Calculations on IrSi2 (space group Pnnm) with PET-OMat-S (machine-learned potential) yield an elastic-constant Debye temperature TD of 392.3 K. Calculations on CdZr2Al (space group P4/mmm) with PBEsol yield an elastic-constant Debye temperature TD of 328.7 K. Calculations on ordered PtSe0.5S0.5 (space group Fmmm) with PBEsol yield an elastic-constant Debye temperature TD of 200.7 K. With PET-MAD-S 1.6 (machine-learned potential), we obtain for Ga4AlP2Bi3 (space group Cm) an elastic-constant Debye temperature TD of 253.2 K. Calculations on ScAlN2 (space group Pmmm) with r²SCAN yield an elastic-constant Debye temperature TD of 989.0 K. With PBEsol, we obtain for Ga2SSe2 (space group Imm2) an elastic-constant Debye temperature TD of 245.9 K. Calculations on Al4Cu2NiPt (space group Pmmm) with PBEsol yield an elastic-constant Debye temperature TD of 402.3 K. With PBEsol, we obtain for LiFeF4 (space group Cmmm) an elastic-constant Debye temperature TD of 445.5 K.